Calculated properties

hydrogenated amorphous silicon carbonitride (SiCN:H) with 39% H (modelled as Si36N22C28H54), reaction Si-N + H2S → Si-SH + H-N of one molecule with one Si-N bond, at one 1.73 Å bond picked as typical, with the attacked Si bonded to 2 N and 2 C, and the leaving N to 1 H and 2 Si at angles of 121° and 123° to the bond / r2SCAN on r2SCAN+rVV10 geometries (remark: not checked against measurements; the glass is a bond-switching model) / energy of the pre-reaction complex relative to the gas-phase molecule and the bare glass -0.01 eV
Si40C44H60 model of a-SiC:H at 42 at% H, reaction Si-H + HCl → Si-Cl + H2 of one molecule with one Si-H bond, for one typical Si–H bond of length 1.51 Å, with Si bound to 1 H and 3 C and the departing H bound to 1 Si / r2SCAN on r2SCAN+rVV10 geometries (remark: not checked against measurements; the glass is a bond-switching model) / energy of the pre-reaction complex relative to the gas-phase molecule and the bare glass 0.35 eV